Computed values

| Formula | System | Method | Vacuum-level shift upon adsorption (vs. the adsorbate-free surface) [eV] |
|---|---|---|---|
| pristine GaN(10-10) | intact adsorbed CO2, 1.01 nm⁻² coverage | r²SCAN on r²SCAN+rVV10 geometries | 0.61 |
| OH-terminated m-HfO2(-111) (terminal OH: 2.3 nm⁻², bridging OH: 2.3 nm⁻²) | intact adsorbed Ru(EtCp)2, 0.76 nm⁻² coverage | r²SCAN on r²SCAN+rVV10 geometries | -0.42 |